Computed values

Formula; System; Method; Remark; Result
aqueous [Zn(NH2OH)(H2O)5]²⁺; "octahedral, singlet, ligand bound by 1 amine N, protonated at O on N; ligand, in any protonation state: hydroxylamine"; ωB97M-V/SMD//B3LYP-D4 with no outer waters; a structure keeps a stray imaginary mode; "IAO-derived charge on the zinc atom 1.57 e; NH2OH ligand group charge from intrinsic atomic orbital analysis 0.12 e; average net charge per water ligand from IAO population analysis 0.06 e; highest IAO charge on any H atom 0.436 e"
aqueous [Zn(H3SiO4)(OH)(H2O)4]; "octahedral, singlet, ligand bound by 1 O, protonated at O ×3; ligand, in any protonation state: silicate"; ωB97M-V/SMD//B3LYP-D4 with no outer waters; -; "IAO-derived charge on the zinc atom 1.55 e; H3SiO4 ligand group charge from intrinsic atomic orbital analysis -0.98 e; average net charge per water ligand from IAO population analysis 0.04 e; IAO fragment charge of the hydroxido ligand -0.73 e; highest IAO charge on any H atom 0.427 e"
aqueous [Zn(C4H5O6)(H2O)4]⁺; "octahedral, singlet, ligand bound by 1 alcohol OH and 1 carboxyl O, protonated at alcohol O, carboxyl O and coordinated alcohol O; ligand, in any protonation state: L-tartrate"; ωB97M-V/SMD//B3LYP-D4 with no outer waters; -; "IAO-derived charge on the zinc atom 1.57 e; intrinsic atomic orbital charge on the L-tartrate ligand -0.78 e; average net charge per water ligand from IAO population analysis 0.05 e; highest IAO charge on any H atom 0.436 e"